the reaction cyclo[CH(SiCl2)CHCHCHCH]* → (Cp)* + SiCl2* on Sc/Si-terminated ScSi(010) (axes c < a < b) by harmonic transition-state theory on rev-vdW-DF2 (remark: this method missed its lab check on barriers; the program warned about an electronic state; the saddle is mainly another motion than the bond's breaking; further bonds break past the saddle) → decadic logarithm of the forward rate coefficient in s⁻¹ at 200 °C 8.7, decadic logarithm of the forward rate coefficient in s⁻¹ at 300 °C 9.3, decadic logarithm of the forward rate coefficient in s⁻¹ at 400 °C 9.8
dissociation of adsorbed Ti(NH)I₂ into adsorbed Ti(NH)I and I on the N/Ti-terminated TiN(100) surface by harmonic transition-state theory on optB88-vdW//rev-vdW-DF2 (remark: the same calculation in rev-vdW-DF2 missed its lab check on barriers; no saddle was found on the path) → decadic logarithm of the forward rate coefficient in s⁻¹ at 200 °C 4.5, decadic logarithm of the forward rate coefficient in s⁻¹ at 300 °C 6.2, decadic logarithm of the forward rate coefficient in s⁻¹ at 400 °C 7.3, log10 of the backward rate constant in site⁻¹ s⁻¹ at 300 °C and unit coverages 12.7
elementary step SiF₂* + * → SiF* + F* on Mo₃Si(110) with Si termination by harmonic transition-state theory on rev-vdW-DF2 (remark: this method missed its lab check on barriers) → decadic logarithm of the forward rate coefficient in s⁻¹ at 200 °C 6.0, decadic logarithm of the forward rate coefficient in s⁻¹ at 300 °C 7.0, decadic logarithm of the forward rate coefficient in s⁻¹ at 400 °C 7.8, log10 of the backward rate constant in site⁻¹ s⁻¹ at 300 °C and unit coverages 8.4, log10 of the reaction probability per gas-surface collision at 300 °C 0.0
dissociation of adsorbed Al(CH₃)F into adsorbed Al(CH₃) and F on W(110) by harmonic transition-state theory on RPBE//rev-vdW-DF2 → decadic logarithm of the forward rate coefficient in s⁻¹ at 200 °C 8.7, decadic logarithm of the forward rate coefficient in s⁻¹ at 300 °C 9.5, decadic logarithm of the forward rate coefficient in s⁻¹ at 400 °C 10.0, log10 of the backward rate constant in site⁻¹ s⁻¹ at 300 °C and unit coverages 11.3
CCCHCC* → CCHCC* + C* on Ru(101̄1) by harmonic transition-state theory on rev-vdW-DF2 (remark: this method missed its lab check on barriers) → decadic logarithm of the forward rate coefficient in s⁻¹ at 200 °C 3.9, decadic logarithm of the forward rate coefficient in s⁻¹ at 300 °C 5.5, decadic logarithm of the forward rate coefficient in s⁻¹ at 400 °C 6.6, log10 of the backward rate constant in site⁻¹ s⁻¹ at 300 °C and unit coverages -0.9
dissociation of adsorbed CH₂CN into adsorbed CHCN and H on Cu(111) by harmonic transition-state theory on RPBE//rev-vdW-DF2 → decadic logarithm of the forward rate coefficient in s⁻¹ at 200 °C -3.0, decadic logarithm of the forward rate coefficient in s⁻¹ at 300 °C -0.2, decadic logarithm of the forward rate coefficient in s⁻¹ at 400 °C 1.7, log10 of the backward rate constant in site⁻¹ s⁻¹ at 300 °C and unit coverages 6.6
the reaction Al(acac)(CH3)2* → Al(CH3)2* + acac* on Mo(111), acac: acetylacetonate by harmonic transition-state theory on rev-vdW-DF2 (remark: this method missed its lab check on barriers; the barrier may be far too high, as the path may not begin at the reactant's lowest pose) → decadic logarithm of the forward rate coefficient in s⁻¹ at 200 °C 8.4, decadic logarithm of the forward rate coefficient in s⁻¹ at 300 °C 9.2, decadic logarithm of the forward rate coefficient in s⁻¹ at 400 °C 9.8, log10 of the backward rate constant in site⁻¹ s⁻¹ at 300 °C and unit coverages 5.2, log10 of the reaction probability per gas-surface collision at 300 °C 0.0
elementary step CH₂NH₂* + * → CH₂NH* + H* on CoSi₂(111) with Si termination by harmonic transition-state theory on r2SCAN+rVV10//rev-vdW-DF2 (remark: the same calculation in rev-vdW-DF2 missed its lab check on barriers) → decadic logarithm of the forward rate coefficient in s⁻¹ at 200 °C 2.9, decadic logarithm of the forward rate coefficient in s⁻¹ at 300 °C 4.6, decadic logarithm of the forward rate coefficient in s⁻¹ at 400 °C 5.9, log10 of the backward rate constant in site⁻¹ s⁻¹ at 300 °C and unit coverages 0.2
reaction Si2H6* → 2 SiH3* on Ni/Si-terminated NiSi(111) precovered with 2.6 Si per nm², 1.16 nm² cell by harmonic transition-state theory on RPBE//rev-vdW-DF2 (remark: the reactant is unbound in this method, so this means little) → decadic logarithm of the forward rate coefficient in s⁻¹ at 200 °C -0.7, decadic logarithm of the forward rate coefficient in s⁻¹ at 300 °C 1.2, decadic logarithm of the forward rate coefficient in s⁻¹ at 400 °C 2.6
dissociation of adsorbed HCOOH into adsorbed COOH and H on Ir(211) by harmonic transition-state theory on RPBE//rev-vdW-DF2 (remark: the saddle is mainly another motion than the bond's breaking) → decadic logarithm of the forward rate coefficient in s⁻¹ at 200 °C 10.6, decadic logarithm of the forward rate coefficient in s⁻¹ at 300 °C 10.9, decadic logarithm of the forward rate coefficient in s⁻¹ at 400 °C 11.1, log10 of the backward rate constant in site⁻¹ s⁻¹ at 300 °C and unit coverages 1.9, log10 of the reaction probability per gas-surface collision at 300 °C -1.8
Al–Cp bond cleavage in adsorbed Al(N(CH₃)₂)(Cp) that leaves both Al(N(CH₃)₂) and Cp bound to Al/Ni-terminated NiAl(110) by harmonic transition-state theory on rev-vdW-DF2 (remark: this method missed its lab check on barriers; no saddle was found on the path) → decadic logarithm of the forward rate coefficient in s⁻¹ at 200 °C 4.5, decadic logarithm of the forward rate coefficient in s⁻¹ at 300 °C 6.3, decadic logarithm of the forward rate coefficient in s⁻¹ at 400 °C 7.6, log10 of the backward rate constant in site⁻¹ s⁻¹ at 300 °C and unit coverages 10.4
the reaction Ti(CH3)* + H* → Ti* + CH4* on Si-terminated TiSi(210) (axes b < c < a) by harmonic transition-state theory on optB88-vdW//rev-vdW-DF2 (remark: the same calculation in rev-vdW-DF2 missed its lab check on barriers; the saddle is only one stage's, and another may be higher; DFT didn't follow the whole path) → log₁₀(k1/s⁻¹), forward step, per site with θ = 1 for each adsorbed reactant, T = 200 °C 7.8, log₁₀(k1/s⁻¹), forward step, per site with θ = 1 for each adsorbed reactant, T = 300 °C 8.8, log₁₀(k1/s⁻¹), forward step, per site with θ = 1 for each adsorbed reactant, T = 400 °C 9.6, log10 of the backward rate constant in site⁻¹ s⁻¹ at 300 °C and unit coverages 10.8
step in which adsorbed RhCl(PF₃)₂ and adsorbed Al react to give adsorbed Rh(PF₃)₂ and adsorbed AlCl on Rh(111) by harmonic transition-state theory on rev-vdW-DF2 (remark: this method missed its lab check on barriers) → log₁₀(k1/s⁻¹), forward step, per site with θ = 1 for each adsorbed reactant, T = 200 °C 12.8, log₁₀(k1/s⁻¹), forward step, per site with θ = 1 for each adsorbed reactant, T = 300 °C 12.9, log₁₀(k1/s⁻¹), forward step, per site with θ = 1 for each adsorbed reactant, T = 400 °C 13.0
SiCl₃F* → SiCl₂F* + Cl* on the Si-terminated tetragonal MoSi₂(112) surface by harmonic transition-state theory on optB88-vdW//rev-vdW-DF2 (remark: the same calculation in rev-vdW-DF2 missed its lab check on barriers) → decadic logarithm of the forward rate coefficient in s⁻¹ at 200 °C 6.0, decadic logarithm of the forward rate coefficient in s⁻¹ at 300 °C 7.1, decadic logarithm of the forward rate coefficient in s⁻¹ at 400 °C 7.8, log10 of the backward rate constant in site⁻¹ s⁻¹ at 300 °C and unit coverages -4.7, log10 of the reaction probability per gas-surface collision at 300 °C -5.1
the reaction CH3C(C)CH2* → CH2CC* + CH3* on Mo/N-terminated β-Mo2N(001) by harmonic transition-state theory on r2SCAN+rVV10//rev-vdW-DF2 (remark: the same calculation in rev-vdW-DF2 missed its lab check on barriers) → decadic logarithm of the forward rate coefficient in s⁻¹ at 200 °C 3.3, decadic logarithm of the forward rate coefficient in s⁻¹ at 300 °C 5.0, decadic logarithm of the forward rate coefficient in s⁻¹ at 400 °C 6.3
CH₃O* ⟶ HCHO* + H* at the Si-terminated (011) facet of RhSi (MnP structure type, lattice constants b < a < c) by harmonic transition-state theory on r2SCAN+rVV10//rev-vdW-DF2 (remark: the same calculation in rev-vdW-DF2 missed its lab check on barriers) → decadic logarithm of the forward rate coefficient in s⁻¹ at 200 °C -0.2, decadic logarithm of the forward rate coefficient in s⁻¹ at 300 °C 1.9, decadic logarithm of the forward rate coefficient in s⁻¹ at 400 °C 3.3, log10 of the backward rate constant in site⁻¹ s⁻¹ at 300 °C and unit coverages 7.3
dissociation of adsorbed CHNH into adsorbed HCN and H on Co(0001) by harmonic transition-state theory on optB88-vdW//rev-vdW-DF2 (remark: the same calculation in rev-vdW-DF2 missed its lab check on barriers) → decadic logarithm of the forward rate coefficient in s⁻¹ at 200 °C 2.5, decadic logarithm of the forward rate coefficient in s⁻¹ at 300 °C 4.4, decadic logarithm of the forward rate coefficient in s⁻¹ at 400 °C 5.8, log10 of the backward rate constant in site⁻¹ s⁻¹ at 300 °C and unit coverages 0.5
conversion of surface-bound TiCpCl3 and AlH(CH₃)₂ into surface-bound TiCpCl2 and AlH(CH₃)₂Cl on aluminum-terminated Al₃Ti(110) by harmonic transition-state theory on optB88-vdW//rev-vdW-DF2 (remark: the same calculation in rev-vdW-DF2 missed its lab check on barriers) → log₁₀(k1/s⁻¹), forward step, per site with θ = 1 for each adsorbed reactant, T = 200 °C 9.4, log₁₀(k1/s⁻¹), forward step, per site with θ = 1 for each adsorbed reactant, T = 300 °C 9.7, log₁₀(k1/s⁻¹), forward step, per site with θ = 1 for each adsorbed reactant, T = 400 °C 9.9, log10 of the backward rate constant in site⁻¹ s⁻¹ at 300 °C and unit coverages 3.3
the reaction PO* → O* + P* on Ni-terminated δ-Ni2Si(100) (axes b < a < c) by harmonic transition-state theory on RPBE//rev-vdW-DF2 → decadic logarithm of the forward rate coefficient in s⁻¹ at 200 °C 11.7, decadic logarithm of the forward rate coefficient in s⁻¹ at 300 °C 11.9, decadic logarithm of the forward rate coefficient in s⁻¹ at 400 °C 12.0
reaction Ta(N(CH3)2)2(NH2)* → Ta(N(CH3)2)2(NH)* + H* on N-terminated ε-TaN(10-11) by harmonic transition-state theory on r2SCAN+rVV10//rev-vdW-DF2 (remark: the same calculation in rev-vdW-DF2 missed its lab check on barriers) → decadic logarithm of the forward rate coefficient in s⁻¹ at 200 °C 5.8, decadic logarithm of the forward rate coefficient in s⁻¹ at 300 °C 7.0, decadic logarithm of the forward rate coefficient in s⁻¹ at 400 °C 7.9, log10 of the backward rate constant in site⁻¹ s⁻¹ at 300 °C and unit coverages -9.7
SiF₂CH₃* dissociation to CH₃* + SiF₂* on TaSi₂(101̄2)-Si by harmonic transition-state theory on optB88-vdW//rev-vdW-DF2 (remark: the same calculation in rev-vdW-DF2 missed its lab check on barriers) → decadic logarithm of the forward rate coefficient in s⁻¹ at 200 °C 4.1, decadic logarithm of the forward rate coefficient in s⁻¹ at 300 °C 5.5, decadic logarithm of the forward rate coefficient in s⁻¹ at 400 °C 6.5, log10 of the backward rate constant in site⁻¹ s⁻¹ at 300 °C and unit coverages 7.7
SiH₂N(CH₃)₂* dissociation to N(CH₃)₂* + SiH₂* on Mo₅Si₃(110)-Si by harmonic transition-state theory on RPBE//rev-vdW-DF2 → decadic logarithm of the forward rate coefficient in s⁻¹ at 200 °C 1.8, decadic logarithm of the forward rate coefficient in s⁻¹ at 300 °C 3.7, decadic logarithm of the forward rate coefficient in s⁻¹ at 400 °C 5.0, log10 of the backward rate constant in site⁻¹ s⁻¹ at 300 °C and unit coverages 5.5
NH* dissociation to H* and N* on Ru/Si-terminated RuSi(110) (CsCl structure) by harmonic transition-state theory on rev-vdW-DF2 (remark: this method missed its lab check on barriers) → decadic logarithm of the forward rate coefficient in s⁻¹ at 200 °C 0.0, decadic logarithm of the forward rate coefficient in s⁻¹ at 300 °C 2.3, decadic logarithm of the forward rate coefficient in s⁻¹ at 400 °C 4.0, log10 of the backward rate constant in site⁻¹ s⁻¹ at 300 °C and unit coverages 6.2
reaction dmap* → CH3N(CH3)CH2C(CH3)O* + H* on Si-terminated NiSi2(111), dmap: 1-dimethylamino-2-propoxide by harmonic transition-state theory on rev-vdW-DF2 (remark: this method missed its lab check on barriers; the barrier may be too low, as DFT didn't follow the whole path) → decadic logarithm of the forward rate coefficient in s⁻¹ at 200 °C -1.9, decadic logarithm of the forward rate coefficient in s⁻¹ at 300 °C 0.8, decadic logarithm of the forward rate coefficient in s⁻¹ at 400 °C 2.7, log10 of the backward rate constant in site⁻¹ s⁻¹ at 300 °C and unit coverages 5.4